DFT results

A Si atom (in C6H16NSi; bonded to 2 H and N, and to O of the surface) of reacted SiH3(NiPr2) (split into C6H16NSi (on Ga and O) and H (on Zn)) on bare amorphous InGaZnO4 (coverage 0.86 per nm²) was studied in HSE06 ΔSCF on r2SCAN+rVV10 geometries (remark: its lab check passed, but had no case like this; one small patch, and a learned potential made the glass; other products may be lower), where its Si 2p3/2 BE (vs. E_vac of the adsorbate-free surface, one-point calibration to experiment) equals 107.70 eV.
A surface Si atom (bonded to 3 Co and 3 Si, and to O of the adsorbate; 0.1 Å below the adsorbate-free surface's top heavy atom) beside intact adsorbed EtCOOH on Si-terminated bare CoSi2(111) surface (outermost trilayer Si-Co-Si) (coverage 0.91 per nm²) was studied in RPBE ΔSCF on r2SCAN+rVV10 geometries (remark: its lab check passed, but had no case like this; at best metastable, as a reacted form is lower), where its binding energy of the Si 2p3/2 photoemission line (zero at the Fermi level, calibrated using one measured line) equals 99.80 eV and its E_B(Si 2p3/2) − E_B(substrate Si 2p3/2) equals 0.30 eV.
Within PBEsol ΔSCF on r2SCAN+rVV10 geometries, a Si atom (in C4H12NO3Si; bonded to N and 2 C, and to O of the surface) of the adsorbed product of the step O-SiMe2(NMe2)* + O3 → O-SiMe(NMe2)(CH2-OOOH)* (earlier: SiMe2(NMe2)2 binds at O-H and loses NMe2 as HNMe2) on (101)-oriented α-cristobalite SiO2 with a single-silanol surface concentration of 4.9 × 10¹⁴ cm⁻² (coverage 0.61 per nm²) (remark: its lab check passed, but had no case like this; the product may have lower forms) is found to have a Si 2p3/2 BE (vs. E_vac of the adsorbate-free surface, one-point calibration to experiment) of 107.11 eV and an E_B(Si 2p3/2) − E_B(substrate Si 2p3/2) of -1.29 eV.
A surface Si atom (bonded to 3 Si, and to Si of the adsorbate; 0.3 Å below the adsorbate-free surface's top heavy atom) beside intact adsorbed Si2Cl6 on bare Si(100) slab with p(2×2) dimer buckling (coverage 0.85 per nm²) was studied in r2SCAN ΔSCF on r2SCAN+rVV10 geometries (remark: its lab check passed, but had no case like this; at best metastable, as a reacted form is lower), where its Si 2p3/2 BE (vs. E_vac of the adsorbate-free surface, one-point calibration to experiment) equals 104.43 eV, its E_B(Si 2p3/2) − E_B(substrate Si 2p3/2) equals 0.19 eV, its initial-state contribution to the Si 2p3/2 core-level shift relative to the substrate peak equals 0.16 eV and its core-hole screening contribution to the Si 2p3/2 BE shift relative to the substrate signal equals 0.03 eV.
A surface Si atom (bonded to 3 N, and to Cl of the adsorbate; 0.3 Å below the adsorbate-free surface's top heavy atom; Si-N 1.61 to 1.77 Å, Si-adsorbate Cl 2.30 Å) beside intact adsorbed AlCl3 on bare β-Si3N4(0001) (coverage 0.67 per nm²) was studied in r2SCAN ΔSCF on r2SCAN+rVV10 geometries (remark: its lab check passed, but had no case like this; the surface is metastable, as it has a lower form; at best metastable, as a reacted form is lower), where its Si 2p3/2 BE (vs. E_vac of the adsorbate-free surface, one-point calibration to experiment) equals 107.30 eV, its E_B(Si 2p3/2) − E_B(substrate Si 2p3/2) equals 0.49 eV, its initial-state contribution to the Si 2p3/2 core-level shift relative to the substrate peak equals 0.53 eV and its core-hole screening contribution to the Si 2p3/2 BE shift relative to the substrate signal equals -0.04 eV.
A Si atom (bonded to 2 Cl, and to 3 Ru of the surface) of intact adsorbed SiCl2 on clean Ru(0001) (coverage 0.99 per nm²) was studied in RPBE ΔSCF on r2SCAN+rVV10 geometries (remark: its lab check passed, but had no case like this; at best metastable, as a reacted form is lower), where its binding energy of the Si 2p3/2 photoemission line (zero at the Fermi level, calibrated using one measured line) equals 100.09 eV.
Within r2SCAN ΔSCF on r2SCAN+rVV10 geometries, a surface Si atom (bonded to 3 Ge, and to O of the adsorbate; level with the adsorbate-free surface's top heavy atom) beside reacted acetone (turned into C3H7O (with H from the slab, on Si)) on Si0.5Ge0.5(100)-2×1 with 1 ML of H (one on every dimer atom) (coverage 0.82 per nm²) (remark: one random arrangement of the alloy; other products may be lower) is found to have a Si 2p3/2 BE (vs. E_vac of the adsorbate-free surface, one-point calibration to experiment) of 104.73 eV, an E_B(Si 2p3/2) − E_B(substrate Si 2p3/2) of 0.78 eV, an initial-state contribution to the Si 2p3/2 core-level shift relative to the substrate peak of 0.46 eV and a core-hole screening contribution to the Si 2p3/2 BE shift relative to the substrate signal of 0.32 eV.
A Si atom (bonded to 3 H and N; Si-N 1.75 Å) of intact adsorbed trisilylamine on Mo(110) slab with a p(2×1) array of O adatoms in threefold-coordinated hollows (½ monolayer) (coverage 0.89 per nm²) was studied in PBEsol ΔSCF on r2SCAN+rVV10 geometries (remark: its lab check passed, but had no case like this; at best metastable, as a reacted form is lower), where its binding energy of the Si 2p3/2 photoemission line (zero at the Fermi level, calibrated using one measured line) equals 101.14 eV.
Within r2SCAN ΔSCF on r2SCAN+rVV10 geometries, a Si atom (bonded to 4 H, and to 2 Ni of the surface) of intact adsorbed SiH4 on bare, unpassivated NiSi(010) (space group No. 62, Pnma setting, b shortest) (coverage 0.89 per nm²) (remark: its lab check passed, but had no case like this; the thin slab distorts; the surface is metastable, as it has a lower form; at best metastable, as a reacted form is lower) is found to have a binding energy of the Si 2p3/2 photoemission line (zero at the Fermi level, calibrated using one measured line) of 100.16 eV, an E_B(Si 2p3/2) − E_B(substrate Si 2p3/2) of 0.60 eV, an initial-state contribution to the Si 2p3/2 core-level shift relative to the substrate peak of -0.20 eV and a core-hole screening contribution to the Si 2p3/2 BE shift relative to the substrate signal of 0.80 eV.
A Si atom (bonded to 4 Cl) of intact adsorbed SiCl4 on clean C54-TiSi2(001) (coverage 0.64 per nm²) was studied in PBEsol ΔSCF on r2SCAN+rVV10 geometries (remark: its lab check passed, but had no case like this; the thin slab distorts; the surface is metastable, as it has a lower form; at best metastable, as a reacted form is lower), where its binding energy of the Si 2p3/2 photoemission line (zero at the Fermi level, calibrated using one measured line) equals 103.19 eV and its E_B(Si 2p3/2) − E_B(substrate Si 2p3/2) equals 4.03 eV.
A Si atom (in C4H10NSi; bonded to N, and to 3 Ir of the surface) of reacted SiH3(NEt2) (split into C4H10NSi (on Ir) and 3 × H (on Ir)) on clean Ir(111) (coverage 0.98 per nm²) was studied in RPBE ΔSCF on r2SCAN+rVV10 geometries (remark: its lab check passed, but had no case like this; other products may be lower), where its binding energy of the Si 2p3/2 photoemission line (zero at the Fermi level, calibrated using one measured line) equals 99.77 eV.
A Si atom (bonded to O and 3 C) of intact adsorbed SiMe3(OMe) on clean α-Al2O3(0001) slab (coverage 0.73 per nm²) was studied in PBEsol ΔSCF on r2SCAN+rVV10 geometries (remark: its lab check passed, but had no case like this; at best metastable, as a reacted form is lower), where its Si 2p3/2 BE (vs. E_vac of the adsorbate-free surface, one-point calibration to experiment) equals 106.73 eV.
A Si atom (bonded to H and 3 N) of intact adsorbed SiH(NMe2)3 on bare, unpassivated (110) NiAl (coverage 1.08 per nm²) was studied in PBEsol ΔSCF on r2SCAN+rVV10 geometries (remark: its lab check passed, but had no case like this; at best metastable, as a reacted form is lower; the hole is probably overscreened in this small cell), where its binding energy of the Si 2p3/2 photoemission line (zero at the Fermi level, calibrated using one measured line) equals 102.05 eV.